{"compound": "cubic ZrC", "space_group": "Fm-3m", "system": "substitutional platinum impurity at the carbon site, rich limits from the elemental reference phases or the onset of spontaneous vacancy formation, neglecting secondary compound phases", "method": "PBEsol on r²SCAN geometries", "remark": "not checked against measurements", "Pt impurity formation energy in the Zr-rich limit, referenced to bulk Pt [eV]": 2.51, "Pt impurity formation energy in the C-rich limit, referenced to bulk Pt [eV]": 3.48}
{"compound": "W atom inserted into amorphous HfO2", "system": "charge +5, Fermi level at the gap centre, ⟨lowest-energy site⟩ averaged over the simulation cells", "method": "PBEsol on r²SCAN geometries", "remark": "not checked against measurements; a learned potential made the glass; this method may prefer other sites", "E_sol (ref. bulk W) [eV]": 1.29, "solution energy referenced to the isolated W atom [eV]": -7.85}
{"compound": "amorphous Y2Si2O7", "system": "one He atom, at one cell's lowest site, centred 2.57 Å from the nearest atom of the undisturbed glass, closest contact He to O 2.60 Å", "method": "rev-vdW-DF2 on r²SCAN+rVV10 geometries", "remark": "not checked against measurements; a learned potential made the glass", "binding energy of the dissolved species in the host (free gas as zero, negative if bound) [eV]": 0.04}
{"compound": "hexagonal TaSi2", "space_group": "P6_222", "system": "substitutional chromium impurity at the tantalum site, rich limits from the elemental reference phases or the onset of spontaneous vacancy formation, neglecting secondary compound phases", "method": "r²SCAN", "remark": "not checked against measurements", "Cr impurity formation energy in the Ta-rich limit, referenced to bulk Cr [eV]": 1.35, "Cr impurity formation energy in the Si-rich limit, referenced to bulk Cr [eV]": -0.03}
{"compound": "Ti2AlC", "space_group": "P63/mmc", "system": "In on C's site", "method": "RPBE on r²SCAN geometries", "remark": "not checked against measurements", "dissolution energy of In with bulk In and diamond as reference states [eV]": 7.72}
{"compound": "Au atom inserted into amorphous HfSiO4", "system": "defect charge 0, energetically preferred site of each cell, arithmetic mean over cells", "method": "PBEsol on r²SCAN geometries", "remark": "not checked against measurements; a learned potential made the glass", "E_sol (ref. bulk Au) [eV]": 2.76, "solution energy referenced to the isolated Au atom [eV]": -0.97}
{"compound": "Au atom inserted into amorphous Si2N2O", "system": "defect charge 0, energetically preferred site of each cell, arithmetic mean over cells", "method": "r²SCAN", "remark": "not checked against measurements; a learned potential made the glass; charge or spin leaves the guest in some cells", "E_sol (ref. bulk Au) [eV]": 2.42, "solution energy referenced to the isolated Au atom [eV]": -1.01}
{"compound": "TaN", "space_group": "P-62m", "system": "La on Ta's site, the lowest of the inequivalent sites", "method": "RPBE on r²SCAN geometries", "remark": "not checked against measurements; may not be converged with the cell's size", "solution energy of La relative to bulk La and bulk Ta [eV]": 1.77}